Computed values

## tetragonal Cd2ZnN2 (space group I4/mmm, no. 139)
PET-MAD-S 1.6 (machine-learned potential) results
arithmetic mean of the Voigt and Reuss shear moduli: 40.30 GPa
VRH Young's modulus: 108.2 GPa
C11: 198.5 GPa
C12: 77.30 GPa
C13: 64.52 GPa
C33: 222.0 GPa

## Hg3ZnCdSeTe4 (space group Cm)
PET-MAD-S 1.6 (machine-learned potential) results
cell volume per atom: 32.7 Å^3/atom